{"compound": "AuLiI4", "space_group": "P-1, #2", "method": "hybrid DFT (HSE06)", "total magnetic moment per atom [Bohr magnetons per atom]": 0.0}
{"compound": "Hg5Sm3", "space_group": "P-62m, #189", "method": "DFT (r2SCAN)", "remark": "4f moments left out", "total magnetic moment per atom [Bohr magnetons per atom]": 0.0}
{"compound": "TiV2SnH2", "space_group": "Ama2", "method": "DFT (r2SCAN)", "total magnetic moment per atom [Bohr magnetons per atom]": 0.0}
{"compound": "BiRbF4", "space_group": "I41/amd, #141", "method": "DFT (r2SCAN)", "total magnetic moment per atom [Bohr magnetons per atom]": 0.0}
{"compound": "Ti2SBr2", "space_group": "C2/m, #12", "method": "DFT (r2SCAN)", "total magnetic moment per atom [Bohr magnetons per atom]": 0.0}
{"compound": "CoNiKSe2", "space_group": "I-4m2, #119", "method": "DFT (r2SCAN)", "total magnetic moment per atom [Bohr magnetons per atom]": 0.0}
{"compound": "MoSbCl8", "space_group": "P2, #3", "method": "r²SCAN+U+rVV10", "total magnetic moment per atom [Bohr magnetons per atom]": 0.0}
{"compound": "TaCrCl7", "space_group": "P42/mmc, #131", "method": "r²SCAN+rVV10", "total magnetic moment per atom [Bohr magnetons per atom]": 0.4}
{"compound": "LiWN2", "space_group": "R3m", "method": "DFT (r2SCAN)", "remark": "the magnetic order is undecided", "total magnetic moment per atom [Bohr magnetons per atom]": 0.1}
{"compound": "Al3Mo2Ti7", "space_group": "I4/mmm, #139", "method": "DFT (r2SCAN)", "total magnetic moment per atom [Bohr magnetons per atom]": 0.3}
{"compound": "Zn2Se2·5H2O", "space_group": "C2, #5", "method": "r²SCAN+D4", "total magnetic moment per atom [Bohr magnetons per atom]": 0.0}
{"compound": "HgTa4Se2", "space_group": "I4/mmm, #139", "method": "r²SCAN+rVV10", "total magnetic moment per atom [Bohr magnetons per atom]": 0.0}
{"compound": "Zr2O(PO4)2", "space_group": "C2/m", "method": "DFT (r2SCAN)", "total magnetic moment per atom [Bohr magnetons per atom]": 0.0}
{"compound": "SnCrRb2Cl6", "space_group": "I4/m, #87", "method": "r²SCAN+U+rVV10", "total magnetic moment per atom [Bohr magnetons per atom]": 0.0}
{"compound": "EuIF", "space_group": "R-3m", "method": "r²SCAN+rVV10", "remark": "the magnetic order is undecided", "total magnetic moment per atom [Bohr magnetons per atom]": 2.3}
{"compound": "W3Mn2Co2O13", "space_group": "Cmm2, #35", "method": "DFT (PBE)", "total magnetic moment per atom [Bohr magnetons per atom]": 0.2}